Calculated properties

Compound  Case  Functional  Atomic charge of Ba from Bader analysis [e]  Combined Bader charge of the ligands [e]  Displacement of the Ba atom away from the surface [angstrom]  Shortest Ba–surface bond length [angstrom]  Number of remaining Ba–surface bonds
(111) BaF$_{2}$ surface  top Ba atom (originally bonded to 7 F) carrying 1 Me2amd (the surface has 1 F fewer; Me2amd = N,N'-dimethylacetamidinate), 1.48 nm² surface cell  r2SCAN+rVV10  1.69  -0.82  0.09  2.65  6